1. AgP2BiS6 [P-1], Cl substituting for S (site 2 of 6), 1 in 24: LDA (remark: doubtful: it includes the strain energy of another functional's geometry) energy of substitution 0.47 eV
2. AlB2-type yttrium diboride [P6/mmm, #191], Ba atom occupying an Y lattice site, 1 out of 8: r2SCAN+SOC energy of substitution 4.86 eV
3. Ge<sub>3</sub>Sn<sub>2</sub>SiN<sub>8</sub> [Pm, #6], Al atom occupying a Sn lattice site (site 1 of 2), 1 out of 4: PBEsol (remark: doubtful) energy of substitution -2.46 eV
4. AlIn<sub>6</sub>Sb<sub>7</sub> [I-4m2, #119], Ga atom occupying an In lattice site (site 1 of 3), 1 out of 12: HSE06 (remark: doubtful: it includes the strain energy of another functional's geometry) energy of substitution 0.02 eV
5. CoFe<sub>3</sub>Nb<sub>2</sub> [R-3m, #166], Ru atom occupying a Fe lattice site, 1 out of 12: PBEsol energy of substitution 0.21 eV
6. YMnCo4 [F-43m, No. 216], Fe incorporated on the Mn sublattice (Fe_Mn), substitution level 1/4: MACE-MPA-0 (machine-learned potential) energy of substitution 0.22 eV
7. AgS<sub>2</sub> [Fmmm, #69], Cd atom occupying an Ag lattice site, 1 out of 10: r2SCAN+D3(BJ) energy of substitution -0.29 eV
8. NbMo11Al4 [Amm2], Cd substituting for Al (next to 11 Mo and 1 Nb), 1 in 8: r²SCAN energy of substitution 2.39 eV
9. ZnCuRhHf [F-43m, #216], Ti atom occupying a Hf lattice site, 1 out of 8: r²SCAN energy of substitution 0.09 eV
10. Mg<sub>2</sub>B [P-3m1, #164], C atom occupying a B lattice site, 1 out of 18: HSE06 energy of substitution 0.85 eV
11. Al<sub>2</sub>ZnBa<sub>2</sub> [C2/m, #12], Hg atom occupying a Zn lattice site, 1 out of 7: HSE06 energy of substitution -0.37 eV
12. wurtsalt ZrZnN<sub>2</sub>, Si atom occupying a N lattice site (6-fold site), 1 out of 18: r²SCAN energy of substitution 4.27 eV
13. wurtzite-stannite copper zinc tin sulphide, Ag atom occupying a Zn lattice site, 1 out of 4: PBEsol energy of substitution 1.43 eV
14. Al<sub>6</sub>GaP<sub>3</sub>As<sub>4</sub> [C2/m, #12], Zn atom occupying an Al lattice site (next to 5 As and 1 P), 1 out of 18: PBEsol energy of substitution 0.69 eV
15. Ga3AlP2As2 [P-4m2], Zn substituting for Al, 1 in 4: r2SCAN+D3(BJ)-ATM energy of substitution 1.36 eV
16. titanium disulphide [I4<sub>1</sub>/amd, #141], I atom occupying a S lattice site, 1 out of 16: HSE06 energy of substitution 0.38 eV